Simulation summary

Hf16Ni31HgAl16 (Cm)
functional: r²SCAN
compression modulus: 170 GPa

Nb9Cr3S16(10-10) surface (P-6)
functional: r²SCAN
remark: on the CrNb side of (10−10), next to Nb
CH4 dissociation barrier relative to the adsorbed molecule at the r2SCAN level: 0.58 eV
E_a(CH4(g) dissociative adsorption, r2SCAN): 0.26 eV
r2SCAN saddle-point energy for CH4 dissociation: 0.26 eV

Al2BeMgSi2N6 (P1)
functional: r2SCAN0
magnetic moment per atom: 0.0 μ_B/atom

AlCd2LiS4 (P21)
functional: r2SCAN+rVV10
density: 3.63 g/cm^3
decomposition energy (negative if stable): 56 meV atom⁻¹
energy of cohesion: 3.61 eV/atom